First-principles data

Formula; Symmetry; System; Functional; Result
W3P2Se6F6; P321; -; r2SCAN+rVV10; calculated Kane energy EP of the lowest direct interband transition 3.23 eV
Li2TiS3; C2/m; -; r2SCAN+rVV10; "calculated Kane energy EP of the lowest direct interband transition 0.00 eV; calculated energy of the absorption threshold above the fundamental gap 0.37 eV"
PtBr2F2; Cmmm; -; r2SCAN+rVV10; calculated Kane energy EP of the lowest direct interband transition 0.02 eV
Rb2CdF4; I4/mmm; gap: HSE06, wavelength: 589, thickness: 500; r2SCAN+rVV10; calculated Kane energy EP of the lowest direct interband transition 0.00 eV
LiCuZrS3; Cmc2_1; gap: HSE06, wavelength: 589, thickness: 500; r2SCAN+rVV10; calculated Kane energy EP of the lowest direct interband transition 0.30 eV
RbMoAsO6; Ima2; -; r2SCAN; calculated Kane energy EP of the lowest direct interband transition 0.28 eV
KZnP; P6_3/mmc; -; r2SCAN+rVV10; calculated Kane energy EP of the lowest direct interband transition 4.65 eV
2H-molybdenum disulphide; -; -; r2SCAN; calculated Kane energy EP of the lowest direct interband transition 2.80 eV
CsCuO2; Cmcm; -; r2SCAN; calculated Kane energy EP of the lowest direct interband transition 0.00 eV
Tc4O11F6; P-1; gap: G0W0, wavelength: 589, thickness: 500; r2SCAN+rVV10; calculated Kane energy EP of the lowest direct interband transition 0.03 eV
diboron trisulfide; P2_1/c; -; r2SCAN+rVV10; calculated Kane energy EP of the lowest direct interband transition 0.00 eV
cubic potassium hexachlorotellurate; -; gap: HSE06, wavelength: 589, thickness: 500; r2SCAN+rVV10; calculated Kane energy EP of the lowest direct interband transition 1.68 eV
GeICl; P2_1/m; gap: HSE06, wavelength: 589, thickness: 500; r2SCAN; calculated Kane energy EP of the lowest direct interband transition 1.95 eV
CuGaCl4; P-42c; -; r2SCAN+rVV10; calculated Kane energy EP of the lowest direct interband transition 0.83 eV
RbAuBr3; C2/m; -; r2SCAN+rVV10; calculated Kane energy EP of the lowest direct interband transition 2.97 eV
KNaAu2H6; I-4m2; -; r2SCAN; calculated Kane energy EP of the lowest direct interband transition 6.52 eV